Simulation summary

crystal; space group; case; method; remark; result
IrSn2; Fm-3m; -; SCAN; -; "density of states N(E) averaged over approximately E_F ± 0.2 eV 0.380 states/eV per atom; mean carrier speed at the Fermi energy 8.322 10⁵ m/s"
B2 TiRu; -; at 6 GPa; DFT-LDA; -; "density of states N(E) averaged over approximately E_F ± 0.2 eV 0.259 states/eV per atom; mean carrier speed at the Fermi energy 7.702 10⁵ m/s"
CoNi2Pd; Cmmm; -; DFT-LDA; -; "density of states N(E) averaged over approximately E_F ± 0.2 eV 1.468 states/eV per atom; mean carrier speed at the Fermi energy 2.282 10⁵ m/s; spin polarisation in the vicinity of the Fermi level -77.81 %; maximum local spin moment 1.806 Bohr magnetons"
WReSeTe3; P3m1; -; DFT-LDA; -; density of states N(E) averaged over approximately E_F ± 0.2 eV 0.566 states/eV per atom
Ga3AlN2As2; Cmm2; -; DFT-LDA; -; density of states N(E) averaged over approximately E_F ± 0.2 eV 0.133 states/eV per atom
yttrium monochloride (YCl); -; two-dimensional structure; PBE+SOC; -; density of states N(E) averaged over approximately E_F ± 0.2 eV 1.567 states/eV per atom
Pb4C3Ge; Amm2; -3% biaxial strain in the (010) plane; GGA-PBEsol; -; "density of states N(E) averaged over approximately E_F ± 0.2 eV 0.201 states/eV per atom; energy difference ΔE with respect to the unstrained lattice 15.49 meV/atom; mean in-plane stress σ_∥ (positive = tensile) -3.588 GPa"
TaMoS4; Pm; -2.4% biaxial strain in the (001) plane; DFT-LDA; -; density of states N(E) averaged over approximately E_F ± 0.2 eV 0.485 states/eV per atom
AgBi3; Cmmm; -; TPSS; -; "density of states N(E) averaged over approximately E_F ± 0.2 eV 0.548 states/eV per atom; mean carrier speed at the Fermi energy 7.814 10⁵ m/s"
Fe2PtPd2Ni3; Pmm2; -; DFT-LDA; -; "density of states N(E) averaged over approximately E_F ± 0.2 eV 0.859 states/eV per atom; spin polarisation in the vicinity of the Fermi level -59.26 %; maximum local spin moment 3.070 Bohr magnetons"
Sr2PbSnO6; P4/mmm; on the lattice of Ba2PbSnO6; GGA-PBE; doubtful; density of states N(E) averaged over approximately E_F ± 0.2 eV 0.063 states/eV per atom
AgGaSeTe; P3m1; -; GGA-PBEsol; -; "density of states N(E) averaged over approximately E_F ± 0.2 eV 0.367 states/eV per atom; mean carrier speed at the Fermi energy 6.468 10⁵ m/s"
NbMoPt6; P-6m2; -2% uniaxial strain along [0001]; GGA-PBEsol; -; "density of states N(E) averaged over approximately E_F ± 0.2 eV 0.640 states/eV per atom; energy difference ΔE with respect to the unstrained lattice 7.301 meV/atom; uniaxial stress (tension positive) -7.442 GPa"
Cu3Ag3Sn2; Pmm2; -1% biaxial strain in the (001) plane; DFT-LDA; -; density of states N(E) averaged over approximately E_F ± 0.2 eV 0.270 states/eV per atom
NaTi2CAs; P4mm; -3.6% uniaxial strain along [100], other dimensions held; RPBE; doubtful; density of states N(E) averaged over approximately E_F ± 0.2 eV 0.483 states/eV per atom
Os4HgPb; P-6m2; -; GGA-PBE; -; "density of states N(E) averaged over approximately E_F ± 0.2 eV 1.169 states/eV per atom; spin polarisation in the vicinity of the Fermi level 1.44 %; maximum local spin moment 0.550 Bohr magnetons"
Hf2Zr3N5; I4/mmm; -; GGA-PBE; doubtful; density of states N(E) averaged over approximately E_F ± 0.2 eV 0.322 states/eV per atom
Ti6GaBSb; P-6; +0.5% uniaxial strain along [0001]; GGA-PBE; -; "density of states N(E) averaged over approximately E_F ± 0.2 eV 0.682 states/eV per atom; energy difference ΔE with respect to the unstrained lattice 0.093 meV/atom; uniaxial stress (tension positive) 0.765 GPa"
ScB3N4; Pmm2; -; vdW-DF-cx; doubtful; density of states N(E) averaged over approximately E_F ± 0.2 eV 0.115 states/eV per atom
hafnium(IV) telluride (HfTe2); P-3m1; -; PBE+D3(BJ); -; "density of states N(E) averaged over approximately E_F ± 0.2 eV 0.297 states/eV per atom; mean carrier speed at the Fermi energy 5.127 10⁵ m/s; polycrystalline shear modulus in the Voigt-Reuss-Hill approximation 25.73 GPa; E_VRH 61.13 GPa; second-order elastic constant C11 78.84 GPa; second-order elastic constant C12 14.00 GPa"
AlCo; R-3m; -; MS2; -; "density of states N(E) averaged over approximately E_F ± 0.2 eV 0.612 states/eV per atom; mean carrier speed at the Fermi energy 4.639 10⁵ m/s; spin polarisation in the vicinity of the Fermi level -35.50 %; maximum local spin moment 0.922 Bohr magnetons"
MnPtNi6; Fm-3m; +2.25% uniaxial strain along [001]; WC; -; "density of states N(E) averaged over approximately E_F ± 0.2 eV 1.216 states/eV per atom; maximum local spin moment 3.368 Bohr magnetons"
NbVSiGe; Pmm2; at 10 GPa; AM05; -; density of states N(E) averaged over approximately E_F ± 0.2 eV 0.450 states/eV per atom
TaNbRu2Co2; Imm2; -; WC; -; density of states N(E) averaged over approximately E_F ± 0.2 eV 1.335 states/eV per atom